First-principles data

## Heusler ScCu2In (space group Fm-3m)
PBEsol results
density of states within about 0.2 eV of the Fermi level: 0.367 states/eV per atom
mean Fermi velocity: 5.945 10⁵ m/s
shear modulus (Hill average): 51.52 GPa
Young's modulus (Hill average): 133.8 GPa
elastic constant C11: 146.5 GPa
elastic constant C12: 93.08 GPa

## Ir1 Pt1 Ru1 V1 (space group Pmmm), using the VFeIrPt cell parameters
r2SCAN-L results
density of states within about 0.2 eV of the Fermi level: 0.611 states/eV per atom
mean Fermi velocity: 4.492 10⁵ m/s

## Cd1 Pb6 Se7 (space group I4/mmm), (110) plane strained biaxially by +1%
GW (G₀W₀@r2SCAN) results
remark: doubtful: the step to a band edge, which was taken from another method's bands, may not hold here
theoretical band gap: 0.95 eV

## Ge1 Si4 Sn3 (space group R3m), (0001) plane strained biaxially by -2%
PET-OMAD-S (machine-learned potential) results
volume: 24.6 Å³ per atom

## Ag1 Pt5 (space group P4/mmm)
vdW-DF-C09 results
density of states within about 0.2 eV of the Fermi level: 1.449 states/eV per atom

## Mg1 O2 Zn1 (space group P-4m2), pressurized to 5 GPa
r2SCAN results
change in volume: -3.284 %

## tellurium disulfide (TeS2) (space group R-3m)
rev-vdW-DF2 results
volume: 24.9 Å³ per atom

## Al1 Au1 Ta2 (space group I4/mmm)
SevenNet-l3i5 (machine-learned potential) results
remark: without LO-TO splitting
highest zone-center phonon: 273 cm⁻¹

## Au3 Hf1 Pd1 Sc1 (space group Imm2)
PET-OMat-S (machine-learned potential) results
transverse speed of sound in a polycrystal: 1.963 km/s
elastic Debye temperature: 248.9 K

## Ge1 Hf4 Ni1 (space group I422)
PBEsol results
volume: 18.1 Å³ per atom

## La2 Mg1 N1 Zn1 (space group P4/mmm), pressurized to 4.5 GPa
HSE06 results
density of states within about 0.2 eV of the Fermi level: 0.534 states/eV per atom

## LaYPtPd (space group F-43m)
rVV10 results
volume: 23.8 Å³ per atom